Computed values

Q: What does PBEsol ΔSCF on r2SCAN geometries give for the (V_{S} + C_{S}) complex in tungstenite (WS₂) [P6₃/mmc] (2H polytype, at the measured lattice, charge 0, atom: C with 3 W at 1.97 Å, part of the defect) (remark: such values missed their lab check)?
A: The C 1s binding energy minus that of carbon substituting for sulfur in charge state -2 is 1.92 eV.

Task: estimate the ωB97X-D3(BJ) result for the TS for gas-phase activation of HCl by Pt(CH₃)₂(CO) via oxidative addition to form PtH(CH₃)₂Cl(CO) (singlet path).
Answer: absolute value of the imaginary frequency 672 cm^-1 and net charge of the first reactant fragment from Hirshfeld population analysis 0.18 e

Task: estimate the DFT-PBEsol result for polar orthorhombic (Pca21) HfO2 with N on 3.12% of the anion sites and F on 3.12% of the anion sites (stress-free, Hf32O60N2F2 cell, single domain, axis 1 the long one and 3 along the polarization as counted from fluorite) (remark: not checked against measurements).
Answer: piezoelectric coefficient e33 -1.05 C/m², piezoelectric coefficient e31 -1.47 C/m², piezoelectric coefficient e32 -1.33 C/m², piezoelectric coefficient e15 -0.23 C/m² and piezoelectric coefficient e24 0.62 C/m²

Task: estimate the DFT-PBEsol result for MoSi2-type ZnTi₂ [I4/mmm] (r2SCAN structure).
Answer: ρ₀λ product along a (constant mean free path approximation) 9.59 ×10⁻¹⁶ Ω m², ρλ along the c axis at constant λ 12.8 ×10⁻¹⁶ Ω m² and ratio λ/⟨σ⟩ of mean free path to direction-averaged conductivity (constant λ) 10.5 ×10⁻¹⁶ Ω m²

Q: What does LAK on r2SCAN geometries give for a Zn atom (bonded to 4 O at 1.89 to 2.14 Å) in amorphous mixed oxide of indium, gallium and zinc in the atomic proportions 1:4:1 (defect-free, quenched sample 1) (remark: such values missed their lab check; a learned potential made the glass)?
A: The ⁶⁷Zn quadrupole coupling constant (C_Q) is 19.6 MHz.

Q: What does PBEsol + Landauer transport give for the C40 VSi2(0001) / 4 atomic planes of hcp Ru(0001) / C40 VSi2(0001) junction (listed from the bottom up, matched at 1:3:1 surface cells, strained by up to 2.2%, close-packed rows parallel) (remark: the same calculation in r2SCAN missed its lab check on sharp joins of pure metals; an idealized interface)?
A: The areal resistance is 4.33 fΩ m², the mean electron reflectance is 64.2 % and the Landauer G/A is 0.1481 ×10¹⁵ S/m².

Task: estimate the DFT-PBEsol result for B1 MgO with 2 substitutional Be on the Mg sublattice per 16-formula-unit supercell (lowest arrangement found, stress-free) (remark: not checked against measurements).
Answer: total energy referenced to 0.875 NaCl-type MgO plus 0.125 wurtzite-type BeO 175.1 meV per formula unit

Q: What does B2GP-PLYP-D3(BJ)//ωB97X-D3(BJ) give for the gas-phase dissociative ionization e⁻ + MoCp2(OMe) → MoCp2⁺ + OCH3 + 2 e⁻ (remark: not checked against measurements)?
A: The minimum energy thermochemically required for the reaction at 0 K is 8.73 eV.

Q: What does a collision-limit estimate on CCSD(T)//PBE0-D3(BJ) give for the gas-phase reaction SnH3(SMe) → SnH3 + SMe (remark: not checked against measurements)?
A: The log10 of the upper-bound first-order rate constant (s⁻¹) in the high-pressure limit at 200 °C is -13.6, the log10 of the upper-bound first-order rate constant (s⁻¹) in the high-pressure limit at 300 °C is -8.1 and the log10 of the upper-bound first-order rate constant (s⁻¹) in the high-pressure limit at 400 °C is -4.3.

Task: estimate the hybrid DFT (HSE06) result for the point defect Moᵢ in ZB InAs (remark: a lower state may be missing; a charge may not be stable; a further charge may be stable; this method missed its lab check).
Answer: q_max (stable charge states) 3 e

Q: What does r2SCAN+rVV10 give for Ir_2 cluster on Si(110):H with each top-layer Si atom bonded to one H (lowest form found, including any reaction with the surface) (remark: this method missed its lab check; it reacts with the surface, and a lower structure may well be missing)?
A: The island binding energy per atom with respect to well-separated adatoms (> 0 if bound) is 0.85 eV, the energy per atom relative to the bulk metal is 1.29 eV and the E_bind per atom, free-atom reference (positive = stable) is 6.29 eV.

Q: What does r2SCAN+rVV10 give for H on P's site in free-standing monolayer phosphorene (remark: not checked against measurements)?
A: The formation energy when neutral (from H2 gas and black P) is 0.96 eV and the formation energy when neutral (with P from the monolayer itself and the rest from the elements) is 1.05 eV.

Task: estimate the rev-vdW-DF2 result for an ordered monolayer of the silanetriol C18H40O3Si (O-H* + R-Si(OH)3 → O-Si(OH)2R* + H2O, R = octadecyl) on 4H-SiC(0001), with one OH on each top Si atom (4.88 molecules per nm², 2 per cell) (remark: this kind of calculation missed its lab check; on the hexagonally stacked one of this polytype's two terraces; the silanes aren't cross-linked).
Answer: film thickness from the topmost atom of the uncoated substrate to the topmost atom of the monolayer, ignoring hydrogen 22.3 Å

Task: estimate the LC-ωPBE-D3(BJ)/SMD//B3LYP-D4 with no outer waters result for the aqueous conversion of [Ru(C6H4O2)2(H2O)2]⁻ (octahedral, doublet, ligand bound by 4 phenolic O) to [Ru(C6H4O2)2]⁻ (square planar, quartet, ligand bound by 4 phenolic O) (balanced by liquid water; ligand, in any protonation state: catecholate) (remark: not checked against measurements).
Answer: standard Gibbs energy change (ΔG°, 25 °C) 18.0 kJ/mol

Task: estimate the ωB97M(2)//PBE0-D3(BJ) result for the gas-phase reaction ZrCl4(NH3) → ZrCl4 + NH3 (remark: not checked against measurements).
Answer: bond dissociation enthalpy at 298 K 93.5 kJ/mol

Task: estimate the optB88-vdW//rev-vdW-DF2 result for the surface step MoI* + H* → Mo* + HI* over Si-terminated Mo₃Si(110) (remark: the same calculation in rev-vdW-DF2 missed its lab check; probably too high; no saddle, and the path may rise further).
Answer: proposed-path barrier height with the reactants adsorbed far apart as the zero of energy 1.87 eV

Q: What does DFT (r2SCAN) give for Co substituting for Si at the coincidence interface of Si-terminated CoSi2(111) with Ta-terminated WC-type TaN(0001) (one antisite atom per 0.86 nm², matched at 7:12 surface cells, rotated by 10.9°, TaN strained by -2.2% and -2.2%) (remark: not checked against measurements; an idealized interface, with no sites tried inside the TaN; the antisite atom relaxes over 1 Å off that site)?
A: The minimum segregation energy over all sites, relative to a substitutional site in bulk CoSi₂ (negative if bound) is -0.34 eV.

Q: What does r2SCAN on HSE06 geometries give for the (Ge_{Si} + C_{Si}) complex in low quartz (SiO₂) (charge -1, spin 1/2, about C1 symmetry, nucleus: O with 1 Si at 1.58 Å and 1 Ge at 1.80 Å, 1.8 Å from the atom with the most spin) (remark: this charge is never the stable one; in a test radical the isotropic part was over 25% off the all-electron value)?
A: The isotropic ¹⁷O hyperfine constant A_iso is -65.7 MHz and the anisotropic ¹⁷O hyperfine coupling constant b (A∥ = a + 2b) is -4.03 MHz.

Task: estimate the rev-vdW-DF2 on r2SCAN+rVV10 geometries result for the reaction Si-N + H2O → Si-OH + H-N of one molecule with one Si-N bond in a-SiCN:H (21 at.% H, Si₄₆N₃₂C₂₆H₂₈) (at one 1.79 Å bond picked as typical, with the attacked Si bonded to 4 N, and the leaving N to 3 Si at angles of 115° and 124° to the bond) (remark: barely checked against measurements; the glass is a bond-switching model; other bonds change too; this glass's gap and easiest reactions may be those of defects; probably about 0.2 eV too low, to judge by coupled cluster on molecules; includes the molecule's move from another atom, where it may react more easily).
Answer: barrier to reaction from the molecule's energetically most favourable state beside the bond 1.33 eV

Task: estimate the DFT (LDA) result for (La, Sc) co-doped Ruddlesden-Popper Sr₂TiO₄ (2 La on Sr sites and 2 Sc on Ti sites per 4 formula units) (lowest arrangement found, stress-free, space group Pc, the ideal Ruddlesden-Popper cell's axes a ≤ b) (remark: not checked against measurements).
Answer: lattice parameter a 3.927 Å, cell parameter along the b axis 3.927 Å, c-axis lattice constant 12.313 Å, cell volume per formula unit 94.93 Å3, mean angle subtended at a shared anion by adjacent octahedral cations 171.0 deg and maximum lattice angle deviation from 90° 0.5 deg

Task: estimate the ωB97M-V//ωB97X-D3(BJ) result for MnOCl⁺(g) dissociating from its rearranged geometry to MnCl(g) and O⁺(g) (remark: not checked against measurements; unsure, as CCSD(T) disagrees; a ground state's spin is unsure).
Answer: E_diss at 0 K 7.94 eV

Task: estimate the r2SCAN on r2SCAN+rVV10 geometries result for a C atom (in CH3In; bonded to 3 H and In) of reacted InMe3 (split into CH3In (on Ta) and 2 × CH3 (on Ta)) on adsorbate-free cubic-phase TaN(100) with structural distortion (coverage 0.65 per nm²) (remark: the thin slab distorts; the surface is metastable, as it has a lower form; other products may be lower).
Answer: net Bader charge of the carbon atom in the ground state -0.45 e

Task: estimate the ωB97M-V//ωB97X-D3(BJ) result for the gas-phase dissociation SnMe2F2⁺ → SnMeF2⁺ + CH3 (remark: not checked against measurements).
Answer: E_diss at 0 K 1.14 eV

Task: estimate the scalar-relativistic MP2 result for a single gas-phase pair of neutral O and Ge atoms (lowest electronic state found, classical scattering by the repulsive part of the potential, by centre-of-mass energy) (remark: not checked against measurements).
Answer: cross section for momentum transfer at an energy of 100 eV 2.40 Å², cross section for momentum transfer at an energy of 300 eV 1.40 Å², cross section for momentum transfer at an energy of 1000 eV 0.658 Å² and cross section for momentum transfer at an energy of 3000 eV 0.296 Å²

Task: estimate the transition-state theory on r2SCAN+rVV10 result for MoCl5 adsorbed on a full inhibitor layer of 2,2,6,6-tetramethyl-3,5-heptanedione (enol) (bound by Hthd + NH2* → C11H19O2* + NH3; 1.7 per nm²), less one molecule per cell, on a-Si₃N₄ slab terminated by NH₂ (4.3 nm⁻²) and NH (4.3 nm⁻²) (1.16 nm² cell) (remark: not checked against measurements; one patch of a glass that a learned potential made; the adsorbed precursor is ionized, so this holds only at about one per cell; the reference layer relaxed to a lower form; the slab has a lower form; with estimated vibrations).
Answer: Arrhenius activation energy of molecular desorption at 400 °C 1.00 eV, log10 of the desorption prefactor of the molecularly adsorbed species in s⁻¹ at 400 °C 16.5, common logarithm of k_des in s⁻¹ for the molecularly adsorbed species leaving intact at 250 °C 6.9, common logarithm of k_des in s⁻¹ for the molecularly adsorbed species leaving intact at 400 °C 9.1 and common logarithm of k_des in s⁻¹ for the molecularly adsorbed species leaving intact at 550 °C 10.4

Q: What does B3LYP-D4/C-PCM give for the second transition state in the aqueous cleavage of the Si-Si bond of SiHF-Si on an edge of a ten-atom cage cut from silicon and capped with H, as on a (100) face (a cluster model of silicon) by HF2⁻ (3 further explicit waters, etchant at 1 mol/L, associative path; at this point: Si-F forms, Si-Si breaks and 2 H transfers)?
A: The length of the Si–Si bond to the leaving group is 3.816 Å, the absolute value of the imaginary frequency is 121 cm^-1, the Si-F distance (forming bond) is 2.364 Å and the angle between the forming bond and the leaving-group bond is 92 deg.

Task: estimate the HSE06 (relaxed in HSE06) result for the Cl_O defect in melt-quenched amorphous InGaZnO₄ (quench rate: 3 K/ps) (at an O site originally bonded to Zn at 2.02 Å, In at 2.07 Å, Zn at 2.10 Å, In at 2.12 Å) (remark: a learned potential made the glass; not checked against measurements; one site in one model; the ion has left its site, so it's more like an interstitial near a neutral vacancy; includes a lasting rearrangement of the glass).
Answer: (+/−) thermodynamic transition level below the conduction band edge -0.70 eV

Q: What does B2GP-PLYP-D3(BJ)//ωB97X-D3(BJ) give for the gas-phase dissociation Al(OSiH3) → Al + SiH3O (remark: not checked against measurements)?
A: The 0 K bond dissociation energy is 5.99 eV.

Q: What does DFT-PBEsol give for randomly located aluminum vacancy defects (V_Al) in tetragonal VAl₃ [I4/mmm] (D022 structure, 6.2 per 100 lattice sites, or 8% of the Al sites, begun with parallel moments) (remark: a cell changed shape, which a film might not allow)?
A: The atomic RMSD from ideal lattice sites is 0.12 Å and the largest principal strain against the perfect crystal at equal volume (in any cell, uncertain by up to 2 points) is 3.1 %.

Task: estimate the DFT (r2SCAN) result for F interstitial in an amorphous Ga-Zn mixed oxide (Ga:Zn = 1:5 by moles of metal) (at a site where it rests at charge -1 as a fluoride ion, with F bonded to Zn at 1.98 Å, Zn at 2.08 Å, Fermi level at the conduction band minimum, against ½F2) (remark: a learned potential made the glass; not checked against measurements; one site in one model).
Answer: defect formation energy, q = -1 -3.01 eV

Task: estimate the RPBE on r2SCAN+rVV10 geometries result for one Al atom on a free-standing 1H-WS₂ sheet with an isolated W vacancy (remark: the same calculation in r2SCAN+rVV10 missed its lab check).
Answer: adsorption energy at the most stable site, relative to the isolated atom (positive = bound) 6.37 eV and energy relative to an adatom on the pristine sheet at its deepest site -5.86 eV

Q: What does rev-vdW-DF2 give for RhO(cod) adsorbed on Rh(111) (cod: 1,5-cyclooctadiene) (remark: this method missed its lab check)?
A: The formation energy taking Rh(s), CH₄(g), H₂O(g) and H₂(g) as the reference states is 7.08 eV.